C12H11Br4NO2 (space group #4) / r2SCAN+rVV10 / enthalpy of formation -0.04 eV per atom
EuAgMo2O8 (space group #82) / r²SCAN / energy separation between the spin-up and spin-down valence band maxima 0.06 eV / fully spin-polarised energy range at the bottom of the conduction band 2.62 eV